DFT results

KCd₄P₃ (potassium cadmium phosphide) in R3̄m, no. 166, +3% biaxial strain parallel to (0001), zero out-of-plane strain by PBEsol → energy relative to the unstrained cell 16.09 meV/atom, mean in-plane stress, positive in tension 3.359 GPa
Pb₂WMoO₈ (lead tungsten molybdenum oxide) in I4̄, no. 82, (100)-plane biaxial strain: +3% by PET-OMat-S (machine-learned potential) → energy relative to the unstrained cell 5.943 meV/atom, mean in-plane stress, positive in tension 1.869 GPa
CdZn₃STe₃ in Pm, no. 6, (001)-plane biaxial strain: -1% by PET-OMat-S (machine-learned potential) → energy relative to the unstrained cell 1.261 meV/atom, mean in-plane stress, positive in tension -0.721 GPa
Pb₂TiNbO₆ (lead titanium niobium oxide) in P4/mmm, no. 123, -1.5% axial strain in the [110] direction by MACE-MPA-0 (machine-learned potential) → energy relative to the unstrained cell 1.581 meV/atom, uniaxial stress, positive in tension -2.538 GPa
MoCrS₄ (molybdenum chromium sulfide) in P6̄m2, no. 187, (0001)-plane biaxial strain: -1.2% by SevenNet-0+D3(BJ) (machine-learned potential) → energy relative to the unstrained cell 3.790 meV/atom, mean in-plane stress, positive in tension -3.290 GPa
HfMo2Cr in P2/m, +3.38% shear strain between [010] and [100] by SevenNet-0 (machine-learned potential) (remark: doubtful: it relaxed to a cell whose proportions differ from the given one's by over 8%) → energy relative to the unstrained cell 1.850 meV/atom, shear stress 1.074 GPa
CdZnSe₂ (cadmium zinc selenide) in R3m, no. 160, (0001)-plane biaxial strain: +3% by SevenNet-l3i5 (machine-learned potential) → energy relative to the unstrained cell 12.32 meV/atom, mean in-plane stress, positive in tension 2.410 GPa
cadmium metastannate in C2/m, no. 12, +2% biaxial strain parallel to (010), zero out-of-plane strain by LDA → energy relative to the unstrained cell 8.369 meV/atom, mean in-plane stress, positive in tension 4.832 GPa